Computed values

Compound	Space group	Theory	Elastic constant C13 [GPa]	Elastic constant C33 [GPa]	Elastic constant C44 [GPa]	Largest spin moment on one atom [μB]	Orbital moment of the most magnetic element [μB]	Poisson's ratio (Hill average)
Cr2Ir2Co2GaSi	P-4m2, No. 115	LDA	250.8	287.9	140.6	2.308	0.049	0.379